Relaxed structures from a DFT study of the gas-phase abstraction Cu(P(CH3)3)Cp + H → Cu(P(CH2)(CH3)2)Cp + H2

They can include metastable forms and fragments. Learned potentials proposed many of the starting structures.

The reactants' complex (8 C, 1 Cu, 15 H and 1 P atoms, doublet), relaxed in ωB97X-D3(BJ):
25
pbc="F F F"
Cu -1.015 -0.083 0.533
C 2.173 0.082 -1.001
H 2.724 0.384 -1.905
H 2.331 -0.992 -0.82
H 2.567 0.632 -0.134
P 0.387 0.405 -1.15
C -0.073 -0.448 -2.686
H 0.547 -0.12 -3.535
H 0.041 -1.533 -2.548
H -1.132 -0.24 -2.896
C 0.309 2.162 -1.601
H 0.671 2.77 -0.759
H -0.741 2.428 -1.787
H 0.912 2.381 -2.496
C -1.034 0.253 2.785
H -1.303 1.215 3.222
C 0.27 -0.183 2.453
H 1.192 0.384 2.591
C 0.173 -1.507 1.915
H 1.009 -2.12 1.575
C -1.191 -1.886 1.92
H -1.598 -2.84 1.584
C -1.945 -0.794 2.444
H -3.026 -0.768 2.577
H -2.248 0.416 -0.278
